Calculated properties

Compound & Case & Theory & Remark & E$_{elec}$(products) − E$_{elec}$(reactants) [eV] & ΔG at 200 °C with each gas at 1 bar [eV] & ΔG at 300 °C with each gas at 1 bar [eV] & ΔG at 400 °C with each gas at 1 bar [eV] \\
\hline
reaction Ni(CO)$_{4}$(g) + 2 Si$_{2}$H$_{6}$(g) → NiSi$_{2}$(s) + 4 CO(g) + 2 H$_{2}$(g) + 2 SiH$_{4}$(g) & - & r2SCAN+rVV10//rev-vdW-DF2 & this method missed its lab check, putting depositions too far uphill & 1.28 & -1.83 & -2.41 & -2.99 \\
reaction Ni(CH2CHCH2)2(g) + 4 chd(g) → Ni(s) + 4 C6H6(g) + 3 C2H4(g) + 3 H2(g) & chd: 1,3-cyclohexadiene & RPBE//rev-vdW-DF2 & this method missed its lab check, putting depositions too far uphill & -1.53 & -5.27 & -5.90 & -6.54 \\
reaction 6 W(s) + (CH3)3CNH2(g) → W2N(s) + 4 WC(s) + 11/2 H2(g) & - & optB88-vdW//rev-vdW-DF2 & not checked against measurements & -0.29 & -3.80 & -4.27 & -4.75 \\
the reaction ZrCpCl3(g) + 99/16 [Al(CH3)2Cl]2(g) → ZrAl3(s) + 17/4 Al(CH3)2Cp(g) + 41/8 AlCl3(g) + 65/4 H2(g) & - & r2SCAN+rVV10//rev-vdW-DF2 & this method missed its lab check, putting depositions too far uphill & 20.72 & 7.88 & 5.82 & 3.75 \\
reaction Cu(hfac)(cod)(g) + 4 O2(g) + 5/3 NH3(g) → Cu(s) + cod(g) + 5 CO2(g) + 5/6 N2(g) + 6 HF(g) & cod: 1,5-cyclooctadiene, hfac: hexafluoroacetylacetonate & rev-vdW-DF2 & this method missed its lab check, putting depositions too far uphill & -17.85 & -22.33 & -23.21 & -24.10 \\
conversion of gaseous TiI4 + Si2Cl6 + 5 H2 into solid TiSi2 and gaseous 6 HCl + 4 HI & - & RPBE//rev-vdW-DF2 & this method missed its lab check, putting depositions too far uphill & 6.82 & 4.55 & 4.11 & 3.67 \\
the reaction 5 Mo(CO)6(g) + 3 SiH3CH3(g) → Mo5Si3(s) + 30 CO(g) + 3 H2(g) + 3 CH4(g) & - & RPBE//rev-vdW-DF2 & this method missed its lab check, putting depositions too far uphill & 18.68 & -1.36 & -5.19 & -8.98 \\
reaction Ru(Me-amd)2(CO)2(g) + 17/3 O3(g) → Ru(s) + 6 CO2(g) + 4 HCN(g) + 7 H2O(g) & Me-amd: N,N'-dimethylacetamidinate & optB88-vdW//rev-vdW-DF2 & this method missed its lab check, putting depositions too far uphill & -37.33 & -44.59 & -46.05 & -47.50 \\